When TlHfS2Cl (P21/m) (+3% uniaxial strain along [010], other dimensions held) is calculated with PBEsol (remark: doubtful), the static k value is 26.2.
When monoclinic ordered Mg$_{0.5}$Zn$_{0.5}$PbBr$_{4}$ (C2/m) (under uniaxial strain of -4.5% in the [010] direction) is calculated with PET-MAD-S 1.6+D3(BJ) (machine-learned potential), the energy relative to the unstrained structure is 9.139 meV per atom and the tension-positive uniaxial stress is -2.210 GPa.
We ran r²SCAN+rVV10 on monoclinic SnAg$_{3}$F$_{7}$ (Cm) and found that its effective mass of electrons is 0.49 m_0.
We ran PBEsol on FePdRhGe (F-43m) and found that its lowest optical-branch frequency at the BZ center (negative for an imaginary mode) is 90.77 cm⁻¹.